Ca on Hf's site next to interstitial Li in monoclinic HfO2 in P21/c (charge 0, spin 1/2, about C1 symmetry, nucleus: Hf with 7 O at 2.07 to 2.17 Å, 2.07 Å from the atom with the most spin) was studied in HSE06 hybrid DFT (remark: this charge is never the stable one; the isotropic part lacks core polarization), where its principal ¹⁷⁷Hf hyperfine value (smallest in size) equals -20.4 MHz, its principal ¹⁷⁷Hf hyperfine value (middle in size) equals -22.6 MHz and its principal ¹⁷⁷Hf hyperfine value (largest in size) equals -23.4 MHz.